Simulation summary

We ran ωB97M-V//ωB97X-D3(BJ) on the reactant complex (RC) of Sn(N(CH₃)₂)4 + HCOOH → Sn(N(CH₃)₂)3(HCOO) + HN(CH₃)₂, a gas-phase protolysis (singlet) (remark: not checked against measurements) and found that its H(298 K) − ΣH(free reactants, 298 K) is -52.6 kJ/mol.

When the product complex of the gas-phase ligand exchange Sc(N(CH3)2)3 + Zn(C2H5)2 → Sc(N(CH3)2)2(C2H5) + Zn(N(CH3)2)(C2H5) (singlet) is calculated with PW6B95-D3(BJ)//ωB97X-D3(BJ) (remark: not checked against measurements), the H(298 K) − ΣH(free reactants, 298 K) is -118.2 kJ/mol.

We ran ωB97M-V//ωB97X-D3(BJ) on the product complex of the gas-phase reaction CoCp2 + C6H5OH → Co(OC6H5)Cp + CpH (doublet; second reactant: a molecular model of a phenolic hydroxyl; surface modeled: an oxidised carbon mask, or a resist) (remark: not checked against measurements) and found that its H(298 K) − ΣH(free reactants, 298 K) is 30.2 kJ/mol.

When the product complex of the gas-phase oxygen transfer IrCl(CO)2 + N2O → IrOCl(CO)2 + N2 (singlet) is calculated with r²SCAN-D4//ωB97X-D3(BJ) (remark: not checked against measurements; strong spin-orbit coupling is left out), the H(298 K) − ΣH(free reactants, 298 K) is -52.5 kJ/mol.

We ran PBE0-D3(BJ)//ωB97X-D3(BJ) on the initial complex of TiHBr₃ with AlH₃ on the gas-phase ligand-exchange pathway to TiH₂Br₂ + AlH₂Br (singlet) (remark: not checked against measurements) and found that its H(298 K) − ΣH(free reactants, 298 K) is -142.9 kJ/mol.

We ran PW6B95-D3(BJ)//ωB97X-D3(BJ) on the initial complex of SiH₃N(CH₃)₂ with SnCl₄ on the gas-phase ligand-exchange pathway to SiH₂ClN(CH₃)₂ + SnHCl₃ (singlet) (remark: not checked against measurements) and found that its H(298 K) − ΣH(free reactants, 298 K) is -45.3 kJ/mol.

We ran PW6B95-D3(BJ)//ωB97X-D3(BJ) on the initial complex of TaH₂(CH₃)Cl₂ with BH₃ on the gas-phase ligand-exchange pathway to TaH₃Cl₂ + BH₂CH₃ (singlet) (remark: not checked against measurements) and found that its H(298 K) − ΣH(free reactants, 298 K) is -169.9 kJ/mol.

When the reactant complex of the gas-phase reaction Hf(MeCp)2(CH3)2 + HOSiH2OSiH2OH → Hf(OSiH2OSiH2OH)(MeCp)2(CH3) + CH4 (singlet; path: direct proton transfer from the second OH; second reactant: a molecular model of a pair of neighbouring silanols; surface modeled: silica) is calculated with r²SCAN-D4//ωB97X-D3(BJ) (remark: not checked against measurements), the H(298 K) − ΣH(free reactants, 298 K) is -28.0 kJ/mol.

When the entrance-channel complex of gas-phase protonolysis, AlH(CH₃)₂ + (CH₃)₃CNH₂ → AlH((CH₃)₃CNH)(CH₃) + CH₄ (singlet) is calculated with PW6B95-D3(BJ)//ωB97X-D3(BJ) (remark: not checked against measurements), the H(298 K) − ΣH(free reactants, 298 K) is -115.8 kJ/mol.

We ran ωB97M-V//ωB97X-D3(BJ) on the reactant complex of the gas-phase ligand exchange IrCl3 + SiH3N(CH3)2 → Ir(N(CH3)2)Cl2 + SiH3Cl (triplet) (remark: not checked against measurements; strong spin-orbit coupling is left out) and found that its H(298 K) − ΣH(free reactants, 298 K) is -165.3 kJ/mol.

When the reactant complex of the gas-phase ligand exchange NbH3Cp2 + AlH3 → NbH4Cp + AlH2Cp (singlet) is calculated with PW6B95-D3(BJ)//ωB97X-D3(BJ) (remark: not checked against measurements), the H(298 K) − ΣH(free reactants, 298 K) is -96.6 kJ/mol.

We ran ωB97M-V//ωB97X-D3(BJ) on the product complex of the gas-phase abstraction Sc(Me-amd)3 + OH → Sc(CH3NC(CH3)NCH2)(Me-amd)2 + H2O (doublet; Me-amd: N,N'-dimethylacetamidinate) (remark: not checked against measurements) and found that its H(298 K) − ΣH(free reactants, 298 K) is -172.6 kJ/mol.

When the product complex of the gas-phase abstraction Rh(Me-amd)(CO)2 + F → Rh(CH3NC(CH3)NCH2)(CO)2 + HF (doublet; Me-amd: N,N'-dimethylacetamidinate) is calculated with PBE0-D3(BJ)//ωB97X-D3(BJ) (remark: not checked against measurements), the H(298 K) − ΣH(free reactants, 298 K) is -257.1 kJ/mol.

We ran PBE0-D3(BJ)//ωB97X-D3(BJ) on the reactant complex of the gas-phase oxidative addition RuH2(PF3)3 + SiH2Cl2 → RuH2(SiH2Cl)Cl(PF3)3 (singlet) (remark: not checked against measurements) and found that its H(298 K) − ΣH(free reactants, 298 K) is -123.6 kJ/mol.

When the product complex of the gas-phase protolysis NiCp(NO) + HCOOH → Ni(HCOO)(NO) + CpH (singlet) is calculated with r²SCAN-D4//ωB97X-D3(BJ) (remark: not checked against measurements; spin-contaminated), the H(298 K) − ΣH(free reactants, 298 K) is 24.5 kJ/mol.

We ran r²SCAN-D4//ωB97X-D3(BJ) on the initial complex of SnCl₂ with In(CH₃)₃ on the gas-phase ligand-exchange pathway to Sn(CH₃)Cl + In(CH₃)₂Cl (singlet) (remark: not checked against measurements) and found that its H(298 K) − ΣH(free reactants, 298 K) is -24.0 kJ/mol.

We ran PBE0-D3(BJ)//ωB97X-D3(BJ) (ωB97X-V for some structures) on the product-side complex of the gas-phase silylation Mo(N(CH₃)₂)4 + Si₂H₆ = Mo(N(CH₃)₂)3(SiH₃) + SiH₃N(CH₃)₂ (singlet) (remark: not checked against measurements) and found that its H(298 K) − ΣH(free reactants, 298 K) is 8.5 kJ/mol.

We ran PBE0-D3(BJ)//ωB97X-D3(BJ) on an intermediate of the gas-phase ligand exchange Sc(CH3)2Br + Al(CH3)3 → Sc(CH3)3 + Al(CH3)2Br (singlet, with both the old and the new bonds) (remark: not checked against measurements) and found that its H(298 K) − ΣH(free reactants, 298 K) is -138.9 kJ/mol.

We ran PW6B95-D3(BJ)//ωB97X-D3(BJ) on the product complex of the gas-phase protolysis Ti(N(CH3)2)3Cp + HCOOH → Ti(N(CH3)2)2(HCOO)Cp + HN(CH3)2 (singlet) (remark: not checked against measurements) and found that its H(298 K) − ΣH(free reactants, 298 K) is -102.3 kJ/mol.

When the initial complex of Nb(CH₃)Cl₄ with Al(CH₃)₃ on the gas-phase ligand-exchange pathway to Nb(CH₃)₂Cl₃ + Al(CH₃)₂Cl (singlet) is calculated with PBE0-D3(BJ)//ωB97X-D3(BJ) (remark: not checked against measurements), the H(298 K) − ΣH(free reactants, 298 K) is -30.0 kJ/mol.

We ran ωB97M-V//ωB97X-D3(BJ) on the reactant complex of the gas-phase protolysis WOF4 + CH3SH → WO(CH3S)F3 + HF (singlet) (remark: not checked against measurements) and found that its H(298 K) − ΣH(free reactants, 298 K) is -63.8 kJ/mol.

When an intermediate of the gas-phase ligand exchange RhCl3 + GeH4 → RhHCl2 + GeH3Cl (singlet, whose only reacting bonds are the old Rh-Cl and the new Rh-H) is calculated with ωB97M-V//ωB97X-D3(BJ) (remark: not checked against measurements; a ground state's spin is unsure), the H(298 K) − ΣH(free reactants, 298 K) is -84.1 kJ/mol.

We ran ωB97M-V//ωB97X-D3(BJ) on the reactant complex of the gas-phase protolysis Hf(N(CH3)2)3Cp + CH3OH → Hf(N(CH3)2)3(CH3O) + CpH (singlet) (remark: not checked against measurements) and found that its H(298 K) − ΣH(free reactants, 298 K) is -31.0 kJ/mol.

We ran ωB97M-V//ωB97X-D3(BJ) on the reactant complex of the gas-phase abstraction WH2Cp2 + Br → WHCp2 + HBr (doublet) (remark: not checked against measurements; strong spin-orbit coupling is left out) and found that its H(298 K) − ΣH(free reactants, 298 K) is -112.0 kJ/mol.